First-principles data

## beta-Ga$_2$O$_3$ (C2/m, No. 12), interstitial aluminum diffusion, path: the lowest for long-range travel along one line, charge +3
PBEsol results
remark: a rival form or path lies close; not checked against measurements
migration volume ΔV$_m$ = ∂E$_m$/∂P: -0.6 Å^3
rate of change of the diffusion barrier with equibiaxial tensile strain in the (001) plane: -46 meV/%
strain derivative of the migration barrier for uniaxial stress along [100] (tensile strain positive): 35 meV/%

## rhombohedral LaAlO$_3$ (R$\bar{3}$c, No. 167), interstitial chlorine diffusion, path: the lowest for long-range travel, charge +1
PBEsol results
remark: rough, as the host's stress is far from linear; a rival form or path lies close; depends on the cell's size; not checked against measurements
migration volume ΔV$_m$ = ∂E$_m$/∂P: -0.7 Å^3
rate of change of the diffusion barrier with equibiaxial tensile strain in the (001) plane: 217 meV/%
lowest (signed) strain coefficient of the migration energy among orientations, under uniaxial tension along [100]: -65 meV/%
largest (most positive) strain coefficient of the migration energy among orientations, under uniaxial tension along [100]: 89 meV/%

## Ir, interstitial carbon diffusion, path: the lowest for long-range travel
RPBE results
remark: the same calculation in PBEsol missed its lab check
migration volume ΔV$_m$ = ∂E$_m$/∂P: 2.9 Å^3
biaxial strain sensitivity of the activation energy for migration, (111) plane, tension positive, signed minimum over orientations: -276 meV/%
maximum ∂E$_m$/∂ε$_{biax}$ over orientations, (111) plane, tensile strain positive: -27 meV/%
strain derivative of the migration barrier for uniaxial stress along [100] (tensile strain positive): -26 meV/%

## InP, interstitial aluminum diffusion, path: the lowest for long-range travel, charge +3
PBEsol results
remark: the same calculation in r2SCAN missed its lab check
migration volume ΔV$_m$ = ∂E$_m$/∂P: -7.4 Å^3
biaxial strain sensitivity of the activation energy for migration, (001) plane, tension positive, signed minimum over orientations: 0 meV/%
maximum ∂E$_m$/∂ε$_{biax}$ over orientations, (001) plane, tensile strain positive: 41 meV/%
lowest (signed) strain coefficient of the migration energy among orientations, under uniaxial tension along [110]: -9 meV/%
largest (most positive) strain coefficient of the migration energy among orientations, under uniaxial tension along [110]: 32 meV/%

## HfZrO4 (Pc), Pt migration by the interstitial mechanism, an ordered alloy, path: the lowest for long-range travel along one line, charge +2
PBEsol results
remark: a rival form or path lies close; not checked against measurements
migration volume ΔV$_m$ = ∂E$_m$/∂P: 4.9 Å^3
rate of change of the diffusion barrier with equibiaxial tensile strain in the (001) plane: 14 meV/%
strain derivative of the migration barrier for uniaxial stress along [100] (tensile strain positive): 47 meV/%

## 4H-SiC, interstitial antimony diffusion, path: the lowest for long-range travel within one plane, charge +3
r2SCAN results
remark: a rival form or path lies close; not checked against measurements
migration volume ΔV$_m$ = ∂E$_m$/∂P: 2.1 Å^3
rate of change of the diffusion barrier with equibiaxial tensile strain in the (001) plane: -113 meV/%
lowest (signed) strain coefficient of the migration energy among orientations, under uniaxial tension along [100]: -93 meV/%
largest (most positive) strain coefficient of the migration energy among orientations, under uniaxial tension along [100]: 50 meV/%

## Cu, migration of the In$_{\mathrm{Cu}}$–Vac$_{\mathrm{Cu}}$ pair, path: the lowest for long-range travel
r2SCAN results
remark: the same calculation in PBEsol missed its lab check
migration volume ΔV$_m$ = ∂E$_m$/∂P: 1.9 Å^3
biaxial strain sensitivity of the activation energy for migration, (111) plane, tension positive, signed minimum over orientations: -32 meV/%
maximum ∂E$_m$/∂ε$_{biax}$ over orientations, (111) plane, tensile strain positive: -17 meV/%
lowest (signed) strain coefficient of the migration energy among orientations, under uniaxial tension along [100]: -61 meV/%
largest (most positive) strain coefficient of the migration energy among orientations, under uniaxial tension along [100]: 35 meV/%

## cubic diamond (C), migration of the B$_{\mathrm{C}}$–Vac$_{\mathrm{C}}$ pair, path: the lowest for long-range travel, charge -2
r2SCAN results
remark: the pair may not be bound; this method missed its lab check
migration volume ΔV$_m$ = ∂E$_m$/∂P: -0.3 Å^3
biaxial strain sensitivity of the activation energy for migration, (001) plane, tension positive, signed minimum over orientations: -8 meV/%
maximum ∂E$_m$/∂ε$_{biax}$ over orientations, (001) plane, tensile strain positive: 54 meV/%
lowest (signed) strain coefficient of the migration energy among orientations, under uniaxial tension along [110]: -148 meV/%
largest (most positive) strain coefficient of the migration energy among orientations, under uniaxial tension along [110]: 141 meV/%

## Al (Fm-3m), He migration by the interstitial mechanism, path: the lowest for long-range travel
r2SCAN results
remark: a rival form or path lies close; the same calculation in PBEsol missed its lab check
migration volume ΔV$_m$ = ∂E$_m$/∂P: 2.1 Å^3
biaxial strain sensitivity of the activation energy for migration, (111) plane, tension positive, signed minimum over orientations: -67 meV/%
maximum ∂E$_m$/∂ε$_{biax}$ over orientations, (111) plane, tensile strain positive: 4 meV/%
strain derivative of the migration barrier for uniaxial stress along [100] (tensile strain positive): -4 meV/%

## θ-Al2O3 (C2/m), Ga migration by the interstitial mechanism, path: the lowest for long-range travel along one line, charge +1
PBEsol results
remark: a rival form or path lies close; not checked against measurements
migration volume ΔV$_m$ = ∂E$_m$/∂P: -1.3 Å^3
rate of change of the diffusion barrier with equibiaxial tensile strain in the (001) plane: -66 meV/%
strain derivative of the migration barrier for uniaxial stress along [100] (tensile strain positive): 19 meV/%

## alpha-quartz SiO$_2$, migration of the N$_{\mathrm{O}}$–Vac$_{\mathrm{O}}$ pair, path: the lowest for long-range travel along one line, charge -1
HSE06 results
remark: a rival form or path lies close; not checked against measurements
migration volume ΔV$_m$ = ∂E$_m$/∂P: -10.4 Å^3
rate of change of the diffusion barrier with equibiaxial tensile strain in the (001) plane: 88 meV/%
lowest (signed) strain coefficient of the migration energy among orientations, under uniaxial tension along [100]: -12 meV/%
largest (most positive) strain coefficient of the migration energy among orientations, under uniaxial tension along [100]: 127 meV/%

## AlN, interstitial silicon diffusion, path: the lowest for long-range travel within one plane, charge +4
PBEsol results
remark: depends on the cell's size; a rival form or path lies close; not checked against measurements
migration volume ΔV$_m$ = ∂E$_m$/∂P: 7.9 Å^3
rate of change of the diffusion barrier with equibiaxial tensile strain in the (001) plane: -55 meV/%
lowest (signed) strain coefficient of the migration energy among orientations, under uniaxial tension along [100]: -21 meV/%
largest (most positive) strain coefficient of the migration energy among orientations, under uniaxial tension along [100]: -16 meV/%

## ZnO, migration of the Cu$_{\mathrm{Zn}}$–Vac$_{\mathrm{Zn}}$ pair, path: the lowest for long-range travel within one plane, charge -2
HSE06 results
remark: a rival form or path lies close; not checked against measurements
migration volume ΔV$_m$ = ∂E$_m$/∂P: -5.4 Å^3

## Ge, interstitial hydrogen diffusion, path: the lowest for long-range travel, charge +1
PBEsol results
remark: the same calculation in r2SCAN missed its lab check
migration volume ΔV$_m$ = ∂E$_m$/∂P: -5.4 Å^3
biaxial strain sensitivity of the activation energy for migration, (001) plane, tension positive, signed minimum over orientations: 13 meV/%
maximum ∂E$_m$/∂ε$_{biax}$ over orientations, (001) plane, tensile strain positive: 34 meV/%
lowest (signed) strain coefficient of the migration energy among orientations, under uniaxial tension along [110]: 0 meV/%
largest (most positive) strain coefficient of the migration energy among orientations, under uniaxial tension along [110]: 16 meV/%

## zinc-blende GaAs (F-43m), B migration by the interstitial mechanism, path: the lowest for long-range travel, charge -1
r2SCAN results
remark: a rival form or path lies close; this method missed its lab check
migration volume ΔV$_m$ = ∂E$_m$/∂P: 1.9 Å^3
biaxial strain sensitivity of the activation energy for migration, (001) plane, tension positive, signed minimum over orientations: -37 meV/%
maximum ∂E$_m$/∂ε$_{biax}$ over orientations, (001) plane, tensile strain positive: 31 meV/%
lowest (signed) strain coefficient of the migration energy among orientations, under uniaxial tension along [110]: -34 meV/%
largest (most positive) strain coefficient of the migration energy among orientations, under uniaxial tension along [110]: 24 meV/%

## Nb, interstitial oxygen diffusion, path: the lowest for long-range travel
r2SCAN results
remark: an unconfirmed saddle; the same calculation in PBEsol missed its lab check
migration volume ΔV$_m$ = ∂E$_m$/∂P: 3.1 Å^3
biaxial strain sensitivity of the activation energy for migration, (110) plane, tension positive, signed minimum over orientations: -33 meV/%
maximum ∂E$_m$/∂ε$_{biax}$ over orientations, (110) plane, tensile strain positive: 19 meV/%
lowest (signed) strain coefficient of the migration energy among orientations, under uniaxial tension along [100]: -29 meV/%
largest (most positive) strain coefficient of the migration energy among orientations, under uniaxial tension along [100]: 27 meV/%